First-principles data

Q: What does HSE06 on r²SCAN+rVV10 geometries give for a 6-layer stack of WS2 in AbA BcB AbA BcB CaC AbA stacking (sites lettered from the bottom, anions in capitals) (remark: not checked against measurements)?
A: The mean electrostatic potential at layer 2's atoms minus layer 1's (from the bottom) is -41.1 mV, the mean electrostatic potential at layer 3's atoms minus layer 2's (from the bottom) is 49.0 mV, the mean electrostatic potential at layer 4's atoms minus layer 3's (from the bottom) is -49.4 mV, the mean electrostatic potential at layer 5's atoms minus layer 4's (from the bottom) is -49.8 mV and the mean electrostatic potential at layer 6's atoms minus layer 5's (from the bottom) is -54.4 mV.